First-principles data

| crystal | theory | nearest S neighbor distance in the transition-state geometry of the most favorable hop [Å] | transition-state height above the clean surface's topmost atom, for the lowest-barrier hop [Å] | q$_{Bader}$(TS), lowest-barrier hop [e] | unsigned Hirshfeld spin moment of the adatom in the transition state for the easiest hop [μ_B] |
|---|---|---|---|---|---|
| lone yttrium adatom on monolayer WS$_{2}$ | r²SCAN+rVV10 | 2.51 | 1.79 | 1.24 | 1.22 |